We ran r2SCAN meta-GGA on Sc6PAs5 (C2/m) and found that its density of states within about 0.4 eV of the Fermi level is 0.119 states/eV per atom.
When Fe incorporated on the Ru sublattice (Fe_{Ru}) in Ca2RuIr3Si4 (P-4m2) (1 in 4) is calculated with HSE06 hybrid DFT, the density of states within about 0.4 eV of the Fermi level is 0.339 states/eV per atom.
We ran r2SCAN meta-GGA on a neutral Ta vacancy defect (Vac_{Ta}) (site 4 of 4) in Hf3Ta4NbC8 (Cm) (48-atom cell) and found that its density of states within about 0.4 eV of the Fermi level is 0.250 states/eV per atom.
We ran HSEsol on HfTiIr4Zn2 (P4/mmm) (remark: doubtful) and found that its density of states within about 0.4 eV of the Fermi level is 0.100 states/eV per atom.
We ran DFT (PBEsol) on Ni substituting for Pt (site 1 of 4) in V2Pt9Ga (P4/mmm) (5.56% Ni) and found that its density of states within about 0.4 eV of the Fermi level is 0.865 states/eV per atom, its spin polarisation near the Fermi level is 47.58 %, its net spin moment of the cell is 3.824 μB and its largest spin moment on one atom is 1.106 μB.
When Li substituting for Cr (14-fold site) in Cr (Pm-3n) (1 in 32) is calculated with HSEsol, the density of states within about 0.4 eV of the Fermi level is 0.449 states/eV per atom.
When ScIn2S4 (Imma) is calculated with r2SCAN meta-GGA, the density of states within about 0.4 eV of the Fermi level is 0.403 states/eV per atom.
When Pd substituting for Ni in NiCu2O4 (Fddd) (1 in 4) is calculated with HSE06 hybrid DFT, the density of states within about 0.4 eV of the Fermi level is 0.151 states/eV per atom, the spin polarisation near the Fermi level is -99.58 %, the net spin moment of the cell is 8 μB and the largest spin moment on one atom is 2.012 μB.
We ran OFR2 on Mn3Cr2Fe3Co3Si5 (R3m) (remark: doubtful) and found that its density of states within about 0.4 eV of the Fermi level is 0.517 states/eV per atom, its spin polarisation near the Fermi level is 75.83 % and its largest spin moment on one atom is 2.618 μB.
We ran TM on Fe15Si (Pm-3m) and found that its density of states within about 0.4 eV of the Fermi level is 0.890 states/eV per atom, its spin polarisation near the Fermi level is -0.20 % and its largest spin moment on one atom is 2.417 μB.
We ran BEEF-vdW on La3Ir8In (Cm) and found that its density of states within about 0.4 eV of the Fermi level is 0.906 states/eV per atom.
We ran DFT (PBEsol) on YRh4NiGa2 (P4/mmm) and found that its density of states within about 0.4 eV of the Fermi level is 0.720 states/eV per atom, its spin polarisation near the Fermi level is -24.96 % and its largest spin moment on one atom is 0.630 μB.